Computed values

With HSE06, we obtain for Li9SbAs2 in P-3m1 a net magnetic moment μ of 0.0 μB per atom.
Calculations on Ra2MgPoO6 in Fm-3m with r²SCAN yield a net magnetic moment μ of 0.0 μB per atom.
Calculations on La2CrO6 in Fm-3m with PBE yield a net magnetic moment μ of 0.0 μB per atom.
Calculations on TaCo2Ir in P4/mmm with r²SCAN yield a net magnetic moment μ of 0.4 μB per atom.
With HSE06, we obtain for Ba3Nb2O8 in No. 15 a net magnetic moment μ of 0.0 μB per atom.
Calculations on H4P2O7 in No. 1 with r2SCAN+rVV10 yield a net magnetic moment μ of 0.0 μB per atom.
With r²SCAN, we obtain for NaBC5 in Pm a net magnetic moment μ of 0.0 μB per atom.
Calculations on TaNb4MoPt2 in No. 115 with r2SCAN+rVV10 yield a net magnetic moment μ of 0.0 μB per atom.